Simulation summary

transition-state theory on optB88-vdW//r2SCAN+rVV10 run on bare Ru(0001), reaction [C4H9S]* + HfI4 → I* + [C4H9S]HfI3 at a full inhibitor layer of butanethiol (bound by BuSH → C4H9S* + ½ H2; 5.7 per nm²), 1.57 nm² cell, gas at 10 Pa (remark: not checked against measurements; a higher saddle may lie on the way; an inhibitor lifts off the surface, over an unknown barrier; from a constrained structure, not a true saddle; includes a rearrangement of the surface; the separated products may be too high; the top may be a constrained point on the way into the layer; with estimated vibrations) finished: log10 of the net rate per site in s⁻¹ at 150 °C, ignoring competing reactions = -27.9, log10 of the net rate per site in s⁻¹ at 250 °C, ignoring competing reactions = -22.9, log10 of the net rate per site in s⁻¹ at 350 °C, ignoring competing reactions = -19.5
transition-state theory on ωB97M-V//r2SCAN+rVV10 run on amorphous Si₃N₄ film surface with NH₂ and NH site densities of 4.3 and 4.3 nm⁻², respectively, reaction N-H* + HfCp(OMe)3 → N-Hf(C5H5)(OMe)2* + MeOH (HfCp(OMe)3 = (cyclopentadienyl)trimethoxohafnium) at a full inhibitor layer of acetylacetone (enol) (bound by Hacac + NH2* → C5H7O2* + NH3; 3.4 per nm²), 1.16 nm² periodic slab, gas held at 10 Pa (remark: not checked against measurements; from a constrained structure, not a true saddle; its edge-sharing tetrahedra may be unusually reactive; one patch of a glass that a learned potential made; the final products' energy is unknown; the slab has a lower form; with estimated vibrations) finished: log10 of the net rate per site in s⁻¹ at 150 °C, ignoring competing reactions = -47.0, log10 of the net rate per site in s⁻¹ at 250 °C, ignoring competing reactions = -39.1, log10 of the net rate per site in s⁻¹ at 350 °C, ignoring competing reactions = -33.7
transition-state theory on optB88-vdW//r2SCAN+rVV10 run on amorphous SiO₂ with 4.1 OH/nm², reaction [CH3O3S]* + MoCl5 → Cl* + [CH3O3S]MoCl4 at a full inhibitor layer of methanesulfonic acid (bound by MeSO3H + OH* → CH3SO3* + H2O; 3.4 per nm²), 1.45 nm² periodic slab, gas held at 10 Pa (remark: not checked against measurements; a structure isn't fully relaxed; from a constrained structure, not a true saddle; one patch of a glass that a learned potential made; the slab has a lower form; with estimated vibrations) finished: log10 of the net rate per site in s⁻¹ at 250 °C, ignoring competing reactions = -3.8, log10 of the net rate per site in s⁻¹ at 400 °C, ignoring competing reactions = -3.1, log10 of the net rate per site in s⁻¹ at 550 °C, ignoring competing reactions = -2.6
transition-state theory on optB88-vdW//r2SCAN+rVV10 run on bare W(110) surface, reaction Ru(EtCp)2 → Ru(EtCp)* + EtCp* (Ru(EtCp)2 = bis(ethylcyclopentadienyl)ruthenium) at a full inhibitor layer of acetic acid (bound by AcOH → C2H3O2* + ½ H2; 7.4 per nm²), 1.48 nm² periodic slab, gas held at 10 Pa (remark: not checked against measurements; a surface atom is drawn up, over an unknown barrier; from a constrained structure, not a true saddle; its electronic state is in doubt; the final products' energy is unknown; the inhibitors move aside, over an unknown barrier; with estimated vibrations) finished: log10 of the net rate per site in s⁻¹ at 150 °C, ignoring competing reactions = -109.9, log10 of the net rate per site in s⁻¹ at 250 °C, ignoring competing reactions = -89.3, log10 of the net rate per site in s⁻¹ at 350 °C, ignoring competing reactions = -75.2
transition-state theory on rev-vdW-DF2//r2SCAN+rVV10 run on clean TiN (100) facet, reaction [C4H9S]* + TiCl4 → Cl* + [C4H9S]TiCl3 at a full inhibitor layer of butanethiol (bound by BuSH → C4H9S* + ½ H2; 5.6 per nm²), less one molecule per cell,, 1.78 nm² periodic slab, gas held at 10 Pa (remark: not checked against measurements; from a constrained structure, not a true saddle; its electronic state is in doubt; the reference layer relaxed to a lower form; with estimated vibrations) finished: log10 of the net rate per site in s⁻¹ at 150 °C, ignoring competing reactions = -12.3, log10 of the net rate per site in s⁻¹ at 250 °C, ignoring competing reactions = -10.2, log10 of the net rate per site in s⁻¹ at 350 °C, ignoring competing reactions = -8.7
transition-state theory on rev-vdW-DF2//r2SCAN+rVV10 run on bare Mo(110) surface, reaction MoO2Cl2 → MoO2Cl2* (between the inhibitors) at a full inhibitor layer of ethanethiol (bound by EtSH → C2H5S* + ½ H2; 5.9 per nm²), less one molecule per cell,, 1.54 nm² periodic slab, gas held at 10 Pa (remark: not checked against measurements; from a constrained structure, not a true saddle; the adsorbed precursor is ionized, so this holds only at about one per cell; the top may be a constrained point on the way into the layer; with estimated vibrations) finished: log10 of the net rate per site in s⁻¹ at 250 °C, ignoring competing reactions = 4.2, log10 of the net rate per site in s⁻¹ at 400 °C, ignoring competing reactions = 4.0, log10 of the net rate per site in s⁻¹ at 550 °C, ignoring competing reactions = 3.5
transition-state theory on rev-vdW-DF2//r2SCAN+rVV10 run on amorphous Al₂O₃ with 7.2 OH/nm², reaction Mo(CO)6 → Mo(CO)5* + CO at a full inhibitor layer of iodoethane (bound by EtI + H* → C2H5* + HI; 4.5 per nm²), less one molecule per cell,, 1.11 nm² periodic slab, gas held at 10 Pa (remark: not checked against measurements; an unconfirmed saddle; one patch of a glass that a learned potential made; the separated products may be too high; the slab has a lower form; with estimated vibrations) finished: log10 of the net rate per site in s⁻¹ at 150 °C, ignoring competing reactions = -12.4, log10 of the net rate per site in s⁻¹ at 250 °C, ignoring competing reactions = -10.1, log10 of the net rate per site in s⁻¹ at 350 °C, ignoring competing reactions = -8.6
transition-state theory on optB88-vdW//r2SCAN+rVV10 run on bare Cu(111), reaction [C4H4N]* + HfCp(NMe2)3 → NMe2* + [C4H4N]Hf(C5H5)(NMe2)2* (HfCp(NMe2)3 = (cyclopentadienyl)tris(dimethylamido)hafnium) at a full inhibitor layer of pyrrole (bound by pyrrole → C4H4N* + ½ H2; 4.0 per nm²), 1.48 nm² cell, gas at 10 Pa (remark: not checked against measurements; a surface atom is drawn up, over an unknown barrier; from a constrained structure, not a true saddle; the product can fall back, so it assumes a further step that takes 1 s; with estimated vibrations) finished: log10 of the net rate per site in s⁻¹ at 150 °C, ignoring competing reactions = -10.2, log10 of the net rate per site in s⁻¹ at 250 °C, ignoring competing reactions = -11.2, log10 of the net rate per site in s⁻¹ at 350 °C, ignoring competing reactions = -11.9
transition-state theory on ωB97M-V//r2SCAN+rVV10 run on amorphous HfO₂ with 6.7 OH/nm², reaction O-H* + Hf(MeCp)2Me2 → O-Hf(MeCp)Me2* + MeCpH (Hf(MeCp)2Me2 = dimethylbis(methylcyclopentadienyl)hafnium) at a full inhibitor layer of (dimethylamino)trimethylsilane (bound by SiMe3(NMe2) + H* → SiC3H9* + C2H7N; 2.5 per nm²), less one molecule per cell,, 1.19 nm² periodic slab, gas held at 10 Pa (remark: not checked against measurements; one patch of a glass that a learned potential made; with estimated vibrations) finished: log10 of the net rate per site in s⁻¹ at 150 °C, ignoring competing reactions = -23.2, log10 of the net rate per site in s⁻¹ at 250 °C, ignoring competing reactions = -19.2, log10 of the net rate per site in s⁻¹ at 350 °C, ignoring competing reactions = -16.5